{"compound": "a-InGaZnO4 cooled at a rate of 3 × 10¹² K/s", "system": "O atom (bonded to 1 In, 2 Ga and 1 Zn; 3.53 Å from the defect) at interstitial H (charge -1; as a hydroxyl; nearest metals Ga at 2.4 Å, Ga at 2.5 Å, Zn at 2.5 Å, Ga at 2.8 Å and In at 2.8 Å)", "method": "r²SCAN", "remark": "not checked against measurements; a learned potential made the glass; the structure isn't a minimum in HSE06; metals trap two of the electrons, and in HSE06 such forms are almost never as stable as charge +1; includes a lasting rearrangement of the glass; without the cell's charged background, about 0.2 eV higher per unit of positive charge; with the core hole its sign may differ", "initial-state contribution to the O 1s binding energy shift from the average over O atoms in the defect-free film [eV]": 0.16, "O 1s binding energy shift in the initial-state approximation, relative to the same atom without the defect [eV]": -0.13}